Simulation summary

reaction Ru(CH2CHCHCH2)(PhEt)* → Ru(PhEt)* + CH2CHCHCH2* on Ru(0001) precovered with 7.5 NH per nm², 1.59 nm² cell, PhEt: ethylbenzene / harmonic transition-state theory on RPBE//rev-vdW-DF2 (remark: a lower path may have been missed; only an estimate, as no saddle converged; may be too fast, as any rise to the separated fragments isn't counted; the reactant is unbound in this method, so this means little) / base-10 logarithm of the forward reaction rate constant in s⁻¹ at 200 °C 7.1 / base-10 logarithm of the forward reaction rate constant in s⁻¹ at 300 °C 8.7 / base-10 logarithm of the forward reaction rate constant in s⁻¹ at 400 °C 9.8
surface reaction Mo(PF2)(PF3)_ads → Mo(PF3)_ads + PF2_ads over Mo(110) / harmonic transition-state theory on rev-vdW-DF2 (remark: this method missed its lab check on barriers) / base-10 logarithm of the forward reaction rate constant in s⁻¹ at 200 °C 10.4 / base-10 logarithm of the forward reaction rate constant in s⁻¹ at 300 °C 10.8 / base-10 logarithm of the forward reaction rate constant in s⁻¹ at 400 °C 11.2 / log10 of the reverse rate constant in s⁻¹ at 300 °C, per site at unit coverages 11.2